Calculations on Ir2B (P63/mmc) with DFT (LDA) yield a DOS near EF (about ±0.2 eV) of 0.636 states/eV per atom. Calculations on HfTi2AlB (P4/mmm) (lattice fixed to that of HfTi2InB) with DFT-HSE06 yield a DOS near EF (about ±0.2 eV) of 0.438 states/eV per atom. With DFT (LDA), we obtain for 1T-SiTe2 (P-3m1) (remark: doubtful) a DOS near EF (about ±0.2 eV) of 0.466 states/eV per atom. With DFT-r2SCAN, we obtain for ZrNbSn (I4/mmm) ((110) in-plane biaxial strain of +1%) a DOS near EF (about ±0.2 eV) of 0.532 states/eV per atom, a strain energy Es of 4.210 meV/atom and a ⟨σ∥⟩ (tension positive) of 3.091 GPa. With N12, we obtain for Rh4PtAl5 (P4/mmm) a DOS near EF (about ±0.2 eV) of 0.275 states/eV per atom. Calculations on Hf3CO2 (Immm) ((001) in-plane biaxial strain of -1%) with DFT-PBEsol yield a DOS near EF (about ±0.2 eV) of 0.301 states/eV per atom, a strain energy Es of 2.674 meV/atom and a ⟨σ∥⟩ (tension positive) of -3.702 GPa. With SCAN, we obtain for molybdenum mononitride (P-62m) a DOS near EF (about ±0.2 eV) of 0.812 states/eV per atom. Calculations on VFeSb (P63/mmc) (uniaxially strained by -1.5% along [1-100]) with MS-PBEl yield a DOS near EF (about ±0.2 eV) of 0.672 states/eV per atom. With DFT-PBEsol, we obtain for TaVWRu (P4mm) (uniaxially strained by -3% along [110]) a DOS near EF (about ±0.2 eV) of 0.513 states/eV per atom, a mean Fermi velocity ⟨vF⟩ of 3.412 10⁵ m/s, a strain energy Es of 11.73 meV/atom and an applied uniaxial stress (σ > 0 for tension) of -8.248 GPa. Calculations on Mg6LaSc (P4/mmm) with BLYP yield a DOS near EF (about ±0.2 eV) of 0.602 states/eV per atom. Calculations on B2 TiRu (Pm-3m) with DFT-HSE06 yield a DOS near EF (about ±0.2 eV) of 0.162 states/eV per atom and a mean Fermi velocity ⟨vF⟩ of 8.207 10⁵ m/s. Calculations on Ba3La (Cmmm) (on the lattice of Ba3Sr) with DFT-HSE06 yield a DOS near EF (about ±0.2 eV) of 1.272 states/eV per atom and a mean Fermi velocity ⟨vF⟩ of 2.225 10⁵ m/s. With PBEsol+SOC, we obtain for TaWMoAs3 (R3) a DOS near EF (about ±0.2 eV) of 0.583 states/eV per atom. Calculations on CaTiPt2Sn (I-4m2) (lattice fixed to that of CaTiPt2Al) with DFT-PBEsol yield a DOS near EF (about ±0.2 eV) of 0.678 states/eV per atom. With DFT-r2SCAN, we obtain for MgScNi (Cmcm) a DOS near EF (about ±0.2 eV) of 0.678 states/eV per atom, an orientationally averaged unscreened plasma frequency of 4.358 eV and a product of resistivity and electron mean free path, averaged over directions of 12.16 10⁻¹⁶ Ω m². Calculations on Mg2Co3Ga (R-3m) with DFT-HSE06 yield a DOS near EF (about ±0.2 eV) of 0.194 states/eV per atom, a DOS spin polarization near EF of 31.25 % and a maximum local spin moment of 2.024 μ_B. Calculations on TaMoSi (P-62m) with DFT-r2SCAN yield a DOS near EF (about ±0.2 eV) of 0.322 states/eV per atom. Calculations on Zr2V3Ir (R-3m) with DFT-PBEsol yield a DOS near EF (about ±0.2 eV) of 0.698 states/eV per atom, a polycrystalline shear modulus in the Voigt-Reuss-Hill approximation of 69.53 GPa, a VRH Young's modulus of 186.0 GPa, an elastic stiffness constant C11 of 267.2 GPa, an elastic stiffness constant C12 of 133.3 GPa and an elastic stiffness constant C13 of 156.6 GPa. Calculations on La2PSb (P4/mmm) with DFT-HSE06 yield a DOS near EF (about ±0.2 eV) of 0.050 states/eV per atom. Calculations on platinum diselenide (Pnnm) with DFT-HSE06 yield a DOS near EF (about ±0.2 eV) of 0.355 states/eV per atom. With vdW-DF3-opt2, we obtain for Pt2Mo-type VNi2 (Immm) (+2% uniaxial strain along [001]) a DOS near EF (about ±0.2 eV) of 0.866 states/eV per atom, a mean Fermi velocity ⟨vF⟩ of 3.416 10⁵ m/s, a strain energy Es of 3.385 meV/atom and an applied uniaxial stress (σ > 0 for tension) of 5.004 GPa. With r2SCAN+SOC, we obtain for PdNb2S6 (C2/m) a DOS near EF (about ±0.2 eV) of 0.140 states/eV per atom. With HSE12s, we obtain for SrCr2Sb2 (P-3m1) a DOS near EF (about ±0.2 eV) of 0.246 states/eV per atom, a DOS spin polarization near EF of 100 %, a polycrystalline shear modulus in the Voigt-Reuss-Hill approximation of 20.23 GPa, a VRH Young's modulus of 52.73 GPa, an elastic stiffness constant C11 of 73.66 GPa and an elastic stiffness constant C12 of 34.87 GPa. Calculations on ZrTiC (C2/m) with DFT-PBEsol yield a DOS near EF (about ±0.2 eV) of 0.607 states/eV per atom, an orientationally averaged unscreened plasma frequency of 3.318 eV and a product of resistivity and electron mean free path, averaged over directions of 15.28 10⁻¹⁶ Ω m².